Computed values

| Compound | System | Theory | Remark | Result |
|---|---|---|---|---|
| gallium zinc oxide (amorphous, 1 Ga per 2 Zn) | O atom (bonded to 4 Zn; 2.95 Å from the defect) at interstitial H (charge -1; as H on metal; nearest metals Zn at 1.7 Å, Zn at 1.8 Å, Zn at 1.9 Å, Zn at 2.6 Å and Zn at 3.3 Å) | r2SCAN | such values missed their lab check; a learned potential made the glass; usually not the lowest form at this charge | quadrupole coupling C_Q of ¹⁷O 2.05 MHz; field-gradient asymmetry η 0.34 |
| ruthenium on Ni sites in the NiAl(110) / Ta-terminated WC-type TaN(0001) coincidence interface | Γ = 1/1.51 atoms/nm², 13:20 interface supercell, twisted by 16.1°, TaN lattice strained 1.5% and -0.6% | r2SCAN | not checked against measurements; an idealized interface, with no sites tried inside the TaN; the host has moments that may be an artifact; the conductor would break within itself first | free-surface segregation energy from a substitutional site in bulk NiAl (negative if bound) (solute on the TaN fracture surface) 0.73 eV |
| indium gallium oxide (amorphous, 2 In per 1 Ga) | O atom (bonded to 4 In; 2.90 Å from the defect) at an O vacancy (charge +2; the missing O was bonded to 3 In; nearest metals In at 1.8 Å, In at 2.1 Å, In at 2.5 Å, In at 3.3 Å and Ga at 3.3 Å) | r2SCAN | such values missed their lab check; a learned potential made the glass; includes a lasting rearrangement of the glass; the sign means little, as η is near 1 | quadrupole coupling C_Q of ¹⁷O 1.48 MHz; field-gradient asymmetry η 0.93 |
| zinc diffusion along the CSL heterointerface of Cu(111) and β-phase Si3N4(0001) | surface cell ratio 9:1, misorientation 0°, ε1 = -0.3% and ε2 = -0.3% in Si3N4 | RPBE | the same calculation in r2SCAN missed its lab check; an idealized interface; may depend on the cell's width | activation energy in the easiest direction minus the bulk's -0.23 eV; activation energy in the easiest direction minus the bulk's, plus the segregation energy -0.34 eV |